DFT results

We ran r2SCAN meta-GGA on Pd2ZnK2O6 (C2/m) and found that its m*_h,b is 3.8 m0, its m* of holes at 2° from the normal to (100) is 4.0 m0 and its m_h at 2° to [001] is 18 m0.
When Zn8Ta (I4/mmm) is calculated with r2SCAN meta-GGA, the L* (CIELAB colour) is 81, the CIELAB a* (+ red, − green) is 0.00, the b* (CIELAB color) is -1 and the chroma C* is 1.